Computed values

According to DFT-r2SCAN, the (0001) surface of Ti5CuSb3 (space group P63/mcm) has a surface energy of 1.43 J/m2.
According to DFT-r2SCAN, Fe6RhSi (1 1 3) (space group P4/mmm, No. 123) has a surface energy of 2.26 J/m2.
At the DFT-r2SCAN level, MnFe2Co3 (0001) (space group P-3m1, No. 164) shows a surface energy of 2.88 J/m2.
At the DFT-r2SCAN level, La5AlTe4 (3 1 0) (space group I4/m, No. 87) shows a surface energy of 0.51 J/m2.
At the r2SCAN+rVV10 level, SrCdBi2 (1 1 4) (space group I4/mmm, No. 139) shows a surface energy of 0.69 J/m2.
At the DFT-r2SCAN level, chalcopyrite copper gallium ditelluride (1 1 1) (remark: may be polar) shows a surface energy of 0.48 J/m2.
At the DFT-r2SCAN level, the (0001) surface of Zr3SiC2 (space group P63/mmc) shows a surface energy of 2.22 J/m2.
According to DFT-r2SCAN, the (11-23) surface of Sr2Cu15Zn2 (space group R-3m) has a surface energy of 1.19 J/m2.
At the r2SCAN+rVV10 level, Zn2Sn2Sb3P (1 0 0) (space group C2, No. 5) shows a surface energy of 0.70 J/m2.
At the DFT-r2SCAN level, the (21-31) surface of Sm3MnAlS7 (space group P63) shows a surface energy of 0.76 J/m2.
At the DFT-r2SCAN level, CuInSeS (2 0 -1) (space group Cc, No. 9) shows a surface energy of 0.47 J/m2.
At the DFT-r2SCAN level, Nb2Ni3Ga (11-20) (space group P63/mmc, No. 194) shows a surface energy of 2.35 J/m2.
According to DFT-r2SCAN, rock salt rubidium bromide (3 1 1) has a surface energy of 0.23 J/m2.
At the DFT-r2SCAN level, Sc6CN2 (1 0 -1) (space group C2/m, No. 12) shows a surface energy of 1.74 J/m2.
According to DFT-r2SCAN, the (010) surface of Na3GeTe3 (space group P21/c) has a surface energy of 0.19 J/m2.
At the DFT-r2SCAN level, a (2 1 0) slab of Ni3As2 (trinickel diarsenide) (space group P-4m2, No. 115) (nonmagnetic calculation) shows a surface energy of 0.57 J/m2.
According to DFT-r2SCAN, the (0001) surface of FeCo4Ga (space group P3m1) has a surface energy of 2.13 J/m2.
At the DFT-r2SCAN level, the (0001) surface of MnTi2S6 (space group P-3m1) shows a surface energy of 0.05 J/m2.
At the DFT-r2SCAN level, CaNiSn3 (1 1 0) (space group Cmmm, No. 65) (nonmagnetic calculation) shows a surface energy of 0.82 J/m2.
At the DFT-r2SCAN level, pyrochlore Lu2V2O7 (1 1 0) shows a surface energy of 1.14 J/m2.
According to DFT-r2SCAN, Cs2AgYBr6 (1 1 1) (space group Fm-3m, No. 225) has a surface energy of 0.15 J/m2.
At the DFT-r2SCAN level, the (0001) surface of Hf2ZnC (space group P63/mmc) shows a surface energy of 1.71 J/m2.
According to DFT-r2SCAN, Zn2GeSe4 (1 0 1) (space group I-42m, No. 121) has a surface energy of 0.32 J/m2.
According to DFT-r2SCAN, Mo3MnB4 (1 1 -2) (space group Pm, No. 6) has a surface energy of 2.68 J/m2.
At the r2SCAN+rVV10 level, Pm4HgS2 (10-10) (space group P63/mmc, No. 194) shows a surface energy of 0.89 J/m2.
At the DFT-r2SCAN level, LaRu2Al10 (0 2 1) (space group Cmcm, No. 63) shows a surface energy of 1.53 J/m2.
According to r2SCAN+rVV10, the (100) surface of Ag3TaSe4 (space group P-43m) has a surface energy of 0.41 J/m2.
According to DFT-r2SCAN, TiWN2 (0 0 1) (space group P4/mmm, No. 123) (remark: perhaps lowered by a distortion) has a surface energy of 1.11 J/m2.
According to DFT-r2SCAN, Ca3ZnO (1 0 1) (space group Imma, No. 74) has a surface energy of 0.64 J/m2.
At the DFT-r2SCAN level, Li10BaMg2 (1 0 1) (space group Fmmm, No. 69) shows a surface energy of 0.46 J/m2.
According to DFT-r2SCAN, the (11-23) surface of TaZn2 (space group P63/mmc) has a surface energy of 2.31 J/m2.
According to DFT-r2SCAN, Hf4ON (1 1 -1) (space group P21/c, No. 14) has a surface energy of 2.16 J/m2.